First-principles data

Within r2SCAN+rVV10, a Ga atom (in CH2Ga; bonded to C, and to 3 O of the surface) of the adsorbed product of the step O-GaMe2* → O-Ga(CH2)* + CH4 (earlier: GaMe3 binds at O-H and loses Me as CH4) on OH-terminated β-Ga$_2$O$_3$(010) with 5.8 terminal and 5.8 bridging hydroxyls per nm² (coverage 0.73 per nm²) (remark: the product may have lower forms) is found to have an interatomic distance between bonded Ga and C atoms of 1.92 Å, a minimum Ga–O bond distance to the substrate of 1.83 Å, a longest Ga–O(surf) bond length of 1.98 Å and a vertical position with respect to the top non-H surface atom prior to adsorption of -0.4 Å. Within optB88-vdW on rev-vdW-DF2 geometries, an ordered monolayer of the thiol C2H6S (R-SH → RS* + H*, R = ethyl, H* on a surface anion) on bare w-ZnO(10$\bar{1}$0) (4.47 molecules per nm², 3 per cell) (remark: this kind of calculation missed its lab check; such changes were mostly too negative) is found to have a ΔWF upon coating (vacuum-level offset, band bending not included) of -0.83 eV. Zr$_{\mathrm{Hf}}$-V$_{\mathrm{O}}$ in HfO$_2$ (space group Pca2$_1$) (charge -1, spin 1/2, on the O site with 4 Hf at a mean 2.18 Å, about C1 symmetry) was studied in PBEsol on HSE06 geometries (remark: the electron may be partly the host's own), where its sum of Hf atomic spin populations equals 0.39 electrons, its sum of O atomic spin populations equals 0.29 electrons and its sum of Zr atomic spin populations equals 0.33 electrons. a two-layer stack of CdI$_2$-type ZnBr$_2$ atop SnSe$_2$ in antiparallel AbC AcB order (sites lettered from the bottom, anions in capitals, strained to a common lattice) was studied in rev-vdW-DF2 (remark: not checked against measurements), where its electrostatic potential difference (vacuum above minus vacuum below) equals 127.9 mV, its rigid-layer shear (C) mode frequency equals 14.3 cm-1 and its layer-breathing phonon frequency with the layers treated as rigid equals 27.5 cm-1. Within RPBE ΔSCF on r2SCAN+rVV10 geometries, a surface Ni atom (bonded to 9 Ni, and to Mo of the adsorbate; 0.1 Å below the adsorbate-free surface's top heavy atom) beside reacted MoO2Cl2 (split into ClMoO2 (on Ni) and Cl (on Ni)) on pristine Ni(111) (coverage 1.20 per nm²) (remark: its lab check passed, but had no case like this; other products may be lower; about the mean of a spin-split line) is found to have an E$_B$(Ni 2p3/2) − E$_B$(substrate Ni 2p3/2) of 0.62 eV. An O atom (bonded to 3 In and 1 Zn; 3.72 Å from the defect) at interstitial H (charge -1; as a hydroxyl; nearest metals Zn at 2.4 Å, Zn at 2.4 Å, Zn at 2.5 Å, In at 2.5 Å and In at 3.1 Å) in amorphous indium-zinc oxide (5:1 In:Zn) was studied in LAK on r2SCAN geometries (remark: such values missed their lab check; a learned potential made the glass; metals trap two of the electrons, and in HSE06 such forms are almost never as stable as charge +1; includes a lasting rearrangement of the glass), where its ¹⁷O QCC (C_Q) equals 1.91 MHz. Within HSE06 ΔSCF on r2SCAN+rVV10 geometries, an O atom (in C2CoO2; bonded to C; one of 2 alike) of the adsorbed product of the step O-H* + CoCp(CO)2 → O-Co(CO)2* + CpH on hydroxylated α-Al$_2$O$_3$ (0001) facet with bridge-bonded OH at a surface concentration of 15.3/nm² (coverage 0.73 per nm²) (remark: not checked against measurements; the product may have lower forms; less sure, as electrons probably drifted into a level that the hole pulls down) is found to have a core-level O 1s binding-energy shift (relative to O bonded to C in gaseous CoCp(CO)2) of -1.06 eV. a polar Pca2_1 Hf$_{0.5}$Zr$_{0.5}$O$_2$(111) slab between the (0001) faces of two ruthenium electrodes shorted together (6 cation planes thick, ordered alloy, hcp Ru strained to fit the film, abrupt single-domain model, polarization counted from cubic fluorite, with Nb in place of the metal of the electrode's first plane at its top interface, polarized toward the top interface) was studied in r2SCAN+rVV10 (remark: not checked against measurements; the film became distorted at an interface), where its polarisation perpendicular to the film for its central atomic structure at E = 0, relative to Fm-3m fluorite equals 26.3 μC cm⁻², its displacement field D in the middle of the film equals 24.5 μC cm⁻², its mid-film ε$_⊥$ (vs. bulk clamped to the film's in-plane lattice) equals 0.1 % and its mean bulk cation–anion polar displacement along the out-of-plane direction equals 0.17 Å. The band of the O-H stretch of hydrogen-bonded OH bonded to Si (2 modes per cell) at the reacting site before the step O-Hf(C5H5)(OH)2* + H2O → O-Hf(OH)3* + CpH (earlier: HfCp(NMe2)3 binds at O-H and loses NMe2 as HNMe2, then H2O replaces the grafted group's NMe2 with OH, releasing HNMe2 (twice)) on α-cristobalite SiO2(101) with 4.9 single silanols per nm² (1.6 nm² cell) was studied in PBEsol (remark: such values missed their lab check in r2SCAN+rVV10), where its intensity-weighted mean harmonic frequency equals 3080 cm-1. Within HSE06, the point defect Be$_{\mathrm{Ge}}$ in α-GeSe is found to have a single stable charge state of the dopant of 0.00 e. Within HSE06, Au on Ti's site in tetragonal SrTiO3 (space group I4/mcm) (net spin 1 μB at charge -2 and 0 μB at charge -3) (remark: one charge is never the lowest (negative U); depends on the cell's size; may include a distortion of the host itself) is found to have a mass-weighted lattice relaxation ΔQ between the -2 and -3 charge states of 15.10 amu^½ Å and a largest atomic displacement between the -2 and -3 charge states of 0.91 Å. Be$_{\mathrm{C}}$-Si$_{\mathrm{C}}$ in cubic diamond (C) (charge 0, atom: C with 3 C at 1.52 to 1.54 Å and 1 Si at 1.80 Å, 1.8 Å from the defect) was studied in r2SCAN ΔSCF (remark: such values missed their lab check; one k-point can split like atoms by about 0.3 eV), where its C 1s XPS chemical shift relative to the defect-free host equals -1.37 eV, its initial-state component of the carbon 1s XPS chemical shift, referenced to the defect-free host equals -1.36 eV and its screening contribution to the C 1s binding-energy shift with respect to the pristine crystal equals -0.01 eV. A Ga atom (bonded to 5 O at 1.88 to 1.95 Å) in amorphous indium-gallium oxide (1:5 In:Ga) (defect-free, quenched sample 4) was studied in HSE06 on r2SCAN geometries (remark: such values missed their lab check; a learned potential made the glass), where its ⁷¹Ga quadrupole coupling C_Q (eQV_zz/h) equals -8.2 MHz. the reaction Si2Cl6* → SiCl2SiCl3* + Cl* on Si-terminated IrSi(011) (axes b < a < c) precovered with 7.6 Cl per nm² (1.57 nm² cell) was studied in rev-vdW-DF2 (remark: the layer rearranges into a higher form than its reference, and a lower one may exist), where its d(Si–Cl) at the transition state for the bond being cleaved equals 2.35 Å, its magnitude of the TS imaginary frequency with the slab atoms held fixed equals 65 cm-1, its q$_{ads}$(TS), net Bader charge equals -0.20 e and its ZPVE correction to the forward barrier height equals -0.02 eV. the Ge(SiH$_3$)$_3$-H + H$_2$SO$_5$ reaction (aqueous Ge-H oxidation, cluster model of SiGe) (3 further explicit waters, etchant at 1 mol/L, its parts already together, one-step oxidation) was studied in ωB97M-V/SMD//B3LYP-D4 (remark: this method missed its lab check), where its ΔG of the reactant complex vs. separated reactants (25 °C) equals 35.7 kJ mol⁻¹ and its Gibbs energy ΔG of the post-reactive complex relative to the reactants at infinite separation (25 °C) equals -360.9 kJ mol⁻¹. Ta on Se's site in free-standing monolayer 2H-WSe2 was studied in rev-vdW-DF2 (remark: not checked against measurements), where its ΔH$_f$ of the neutral defect vs. bcc Ta and solid Se equals 4.83 eV. Within LAK on r2SCAN geometries, an In atom (bonded to 5 O; to 4 O without the defect; 2.63 Å from the defect) at an O vacancy holding one H (charge -1; as H on metal; the missing O was bonded to 1 In and 2 Ga; nearest metals Ga at 2.0 Å, Ga at 2.2 Å, In at 2.3 Å, In at 2.8 Å and In at 3.5 Å) in amorphous indium-gallium oxide (1:1 In:Ga) (remark: such values missed their lab check, which had only other elements; a learned potential made the glass; metals trap two of the electrons, and in HSE06 such forms are almost never as stable as charge +1; includes a lasting rearrangement of the glass) is found to have a quadrupole coupling constant C_Q of ¹¹⁵In of -303 MHz. Within ωB97X-D3(BJ), the gas-phase reaction of RhCl(PF3)2 with (CH3)3CNH2 to form Rh((CH3)3CNH)(PF3)2 by proton transfer and HCl elimination is found to have an interatomic distance R(Rh-N) of the newly created bond in the first product of 1.91 Å, a Mayer bond order (MBO) of the newly formed Rh–N bond in the first product of 0.99, a net atomic charge of Rh in the first product by Hirshfeld partitioning of 0.11 e, a newly formed H–Cl bond distance in product 2 of 1.28 Å and a Mayer bond order of the second product's new hydrogen–chlorine bond of 0.99. an isolated Os adatom on the bare TaC(100) surface was studied in rev-vdW-DF2 (remark: the same calculation in r2SCAN+rVV10 missed its lab check on metal adatoms), where its adatom binding energy relative to the free atom (negative = bound) equals -5.750 eV. Within transition-state theory with Eckart tunneling on PW6B95-D3(BJ)//ωB97X-D3(BJ), the gas-phase protolysis WO2Cl2 + CH3SH → WO2(CH3S)Cl + HCl (remark: the same calculation in ωB97M-V missed its lab check on rates) is found to have a log10 of the high-pressure-limit rate constant (cm³ molecule⁻¹ s⁻¹) at 100 °C of -22.2, a log10 of the high-pressure-limit rate constant (cm³ molecule⁻¹ s⁻¹) at 200 °C of -20.5, a log10 of the high-pressure-limit rate constant (cm³ molecule⁻¹ s⁻¹) at 300 °C of -19.5 and a log10 of the high-pressure-limit rate constant (cm³ molecule⁻¹ s⁻¹) at 400 °C of -18.7. Within PBEsol ΔSCF on r2SCAN+rVV10 geometries, an N atom (bonded to 3 C, and to Zn of the surface) of intact adsorbed (3-dimethylaminopropyl)dimethylindium on amorphous InGaZnO$_4$ with 6.9 OH groups/nm² (coverage 0.86 per nm²) (remark: not checked against measurements; one small patch, and a learned potential made the glass; the surface is metastable, as it has a lower form; partly dissociated, with a bond stretched by over 18%; a bond of the surface opens) is found to have a core-level N 1s binding-energy shift (relative to N bonded to 3 C and In in gaseous InMe2(dmp)) of -0.71 eV. Within ωB97M-V//ωB97X-D3(BJ), WBr5 + TiCl4 → WBr4Cl + TiBrCl3 (gas-phase ligand exchange) is found to have an Eckart tunnelling factor κ at 100 °C for the highest TS of 1, an Eckart tunnelling factor κ at 200 °C for the highest TS of 1, an Eckart tunnelling factor κ at 300 °C for the highest TS of 1 and an Eckart tunnelling factor κ at 400 °C for the highest TS of 1. Within HSE06, the point defect Ru$_{\mathrm{i}}$ in Al$_7$BN$_8$ (space group Cm) (an ordered alloy) (remark: a lower state may be missing; the carriers may be the host's own; a charge may not be stable; this method missed its lab check) is found to have a lowest charge state that is stable of -2 e. A Zn atom (neighbours O at 1.85, 1.89 and 1.98 Å; nearest metal Zn at 2.91 Å; 2.8 Å from the defect) at interstitial H (charge +1; as a hydroxyl; nearest metals Zn at 2.3 Å, In at 2.7 Å, Zn at 2.8 Å, In at 2.9 Å and Zn at 3.0 Å) in amorphous In-Zn oxide (In:Zn = 1:2) was studied in HSE06 on r2SCAN geometries (remark: such values missed their lab check; a learned potential made the glass; includes a lasting rearrangement of the glass), where its ⁶⁷Zn quadrupole coupling C_Q (eQV_zz/h) equals 52.2 MHz and its η$_Q$ equals 0.50.